Computed values

At the PBEsol level, wurtzite AlN with 25% Mg and 8.33% W on the cation sublattice (zero stress, single Al<sub>32</sub>Mg<sub>12</sub>W<sub>4</sub>N<sub>48</sub> SQS, monodomain state) (remark: not checked against measurements; the gap is narrow, which makes responses unsure) shows a piezoelectric constant e33 of 1.93 C/m², a piezoelectric constant e31 of -0.56 C/m², a piezoelectric constant e15 of -0.30 C/m² and a piezoelectric constant e31,f of a clamped film of -1.44 C/m².
According to PBEsol, wurtzite AlN with 25% Mg and 12.5% Ta on the cation sublattice ((0001) thin film under +3% biaxial strain, one quasirandom Al<sub>30</sub>Mg<sub>12</sub>Ta<sub>6</sub>N<sub>48</sub> supercell, monodomain state) (remark: not checked against measurements; functionals disagree widely) has a piezoelectric constant e33 of 3.73 C/m².
According to r2SCAN, Pca2₁ Hf<sub>0.5</sub>Zr<sub>0.5</sub>O<sub>2</sub> with an uncompensated oxygen-vacancy concentration of 4.69% of the O sublattice (at zero stress, single quasirandom Hf<sub>16</sub>Zr<sub>16</sub>O<sub>61</sub> supercell without domain walls, tensor axes: 1 long axis, 3 along P (P = 0 in fluorite)) (remark: not checked against measurements) has a piezoelectric constant e33 of -1.82 C/m², a piezoelectric constant e31 of -1.52 C/m², a piezoelectric constant e32 of -1.53 C/m², a piezoelectric constant e15 of -0.23 C/m² and a piezoelectric constant e24 of 0.67 C/m².
At the r2SCAN level, polar orthorhombic (Pca21) HfO2 with Y on 18.8% of the cation sites and compensating vacancies on 4.69% of the O sites (stress-free, one quasi-random Hf26Y6O61 cell, single domain, axis 1 the long one and 3 along the polarization as counted from fluorite) (remark: not checked against measurements; the polar phase is strongly distorted) shows a piezoelectric constant e33 of -0.11 C/m², a piezoelectric constant e31 of 0.18 C/m², a piezoelectric constant e32 of -0.17 C/m², a piezoelectric constant e15 of 0.22 C/m² and a piezoelectric constant e24 of 0.64 C/m².